Computed values

We ran MS-PBEl on an ultrathin sheet of Nb2TiSe6 [C2/m] (1-layer slab) and found that its vacuum work function is 5.0 eV.

We ran HSE03 on a (001)-oriented film of Ba3Au2Ge4 (roughly 9 angstroms thick, using the ordered phase's crystallographic axes, outermost barium atoms replaced by calcium) and found that its vacuum work function is 3.9 eV.

When a (11-20)-oriented film of SrCu (around 8 angstroms thick, outermost copper swapped out for silver) is calculated with HSE (remark: doubtful: this k-mesh is coarse for a metal), the vacuum work function is 2.9 eV.

When the Pt2In3 (10-10) surface [P-3m1] (11.8 Å thin film) is calculated with GGA-PBEsol, the vacuum work function is 4.6 eV.

We ran HISS on a bismuth-for-vanadium substitution (Bi_V) in a sheet of VPdTe4 (1 of 6 replaced) (remark: doubtful: this k-mesh is coarse for a metal) and found that its vacuum work function is 5.0 eV.

We ran HSE on an ultrathin sheet of NbMn2S6 (remark: doubtful) and found that its vacuum work function is 5.7 eV.

We ran GGA-PBEsol on a (001)-oriented film of Nb2W (around 10 angstroms thick, outermost niobium swapped out for tantalum) and found that its vacuum work function is 4.1 eV.

When the Sc3AsTe (0 1 0) surface [P21/m] (5.9 Å thin film) is calculated with HSE, the vacuum work function is 3.3 eV.

When the (110) surface of Mg5La4Y [P4/mmm] (11.0 Å film) is calculated with r²SCAN+SOC, the vacuum work function is 3.2 eV.

We ran r²SCAN+rVV10 on the (110) surface of OsAl [Pm-3m] (12.7 Å film) and found that its vacuum work function is 5.0 eV.

When the Ti3Ga (0 0 1) surface [Pmmn] (10.2 Å thin film) is calculated with HISS, the vacuum work function is 4.2 eV.

We ran r²SCAN+rVV10 on an ultrathin sheet of TiMnS4 [P2/m] (2-layer) and found that its vacuum work function is 5.9 eV.

We ran r²SCAN on the (0001) surface of VAu3 [P63/mmc] (6.9 Å film) (remark: not the ground state) and found that its vacuum work function is 4.7 eV.

When the La2Sc2Sb2P (1 0 0) surface [I4/mmm] (7.2 Å thin film) is calculated with GGA-PBEsol, the vacuum work function is 3.4 eV.

When the PtCuAl4 (1 0 0) surface [C2/m] (13.4 Å thin film) is calculated with HSEsol, the vacuum work function is 4.3 eV.

We ran r²SCAN on the MoRu7 (11-20) surface [P-6m2] (4.1 Å thin film) and found that its vacuum work function is 4.3 eV.

We ran GGA-PBEsol on the NbPt2Pd6 (0 0 1) surface [C2/m] (5.9 Å thin film) and found that its vacuum work function is 5.1 eV.

As measured, InAs (F-43m) has a work function of 4.9 eV (single crystal, (110) face, n-type). When the (110) surface of rock-salt InAs [Fm-3m] (8.0 Å film) is calculated with v2-sregTM, the vacuum work function is 4.8 eV.

When the (110) surface of Hf2VPt [P4/mmm] (9.2 Å film) is calculated with optB86b-vdW (remark: doubtful), the vacuum work function is 4.3 eV.

We ran vdW-DF-cx on the CoPt2 (1 0 0) surface [I4/mmm] (6.7 Å thin film) and found that its vacuum work function is 4.7 eV.

We ran r²SCAN on the Zr5FePt2 (1 0 0) surface [Pbam] (3.6 Å thin film) and found that its vacuum work function is 3.1 eV.

When the (101) surface of CaZn4Al2 [I4/mmm] (12.3 Å film) is calculated with optB86b-vdW, the vacuum work function is 4.5 eV.

When the fcc NpH2 (1 1 1) surface (11.8 Å thin film) is calculated with PBEsol+SOC (remark: not the ground state), the vacuum work function is 3.3 eV.

We ran LDA on an antimony-for-phosphorus substitution (Sb_P) in a sheet of AgP2VS6 (1 of 4 replaced) (remark: not the ground state; doubtful) and found that its vacuum work function is 5.7 eV.